Simulation summary

Compound & System & Functional & Remark & ¹⁷O quadrupole coupling constant (C_Q) [MHz] & Asymmetry parameter of the nuclear quadrupole interaction \\
\hline
underdense amorphous InGaZnO4 of density 5.24 g/cm³ & O atom (bonded to 1 In and 2 Zn; to 2 In and 2 Zn without the defect; 1.74 Å from the defect) at an O vacancy holding two H (charge +2; as one H on metal and a hydroxyl; the missing O was bonded to 2 In and 2 Zn; nearest metals Zn at 1.9 Å, Zn at 2.0 Å, In at 2.3 Å, In at 2.7 Å and Ga at 3.5 Å) & r²SCAN & such values missed their lab check; a learned potential made the glass; the sign means little, as η is near 1 & -4.00 & 1 \\